Crystal	Space group	System	Theory	Remark	Calculated minimum direct band gap [eV]	measured
rhombohedral ordered In₀.₅Ga₀.₅Se	R3m	-	HSE06@PBE	doubtful: the step to a band edge, which was taken from another method's bands, may not hold here	0.750	-
LuScO2Br2	P4mm	-3.6% biaxial strain in the (001) plane	PBE+D3(BJ)	-	3.982	-
orthorhombic Ba₄O₁₀Ti₃	Cmce	uniaxial [010] strain of -1.5%	PBEsol	-	1.965	-
monoclinic O₇ScSi₂Y	C2	-	GW (G0W0 from PBE)	-	7.673	-
trigonal Al₃AsPSb	P3m1	-	HSE06	-	1.430	-
wurtzite aluminum nitride	-	uniaxial [0001] strain of -2%	PBE0	-	6.250	unstrained AlN (2H, P63mc): band gap 6.2 eV (direct)
trigonal CdS₄Se₂Zn₅	P3m1	uniaxial [11̄00] strain of -0.8%	HSE06@PBE	-	2.241	-
monoclinic AgBeN	P2₁/c	-	HSEsol	-	2.232	-
rhombohedral BaC₂MgO₆	R3̄m	(101̄0) biaxial strain, ε = +2.25%	HSE06@PBE	-	6.220	-
tetragonal Ag₂GaInS₄	I4̄	under an applied pressure of 4 GPa	PBE	-	0.732	-
rock-salt lithium bromide	-	under an applied pressure of 3 GPa	GW (G0W0 from PBE)	-	7.571	LiBr (NaCl structure, Fm-3m) at ambient pressure: band gap 7.6 eV
rhombohedral yttrium orthoaluminate	R32	under an applied pressure of 4 GPa	HSE06	-	6.012	-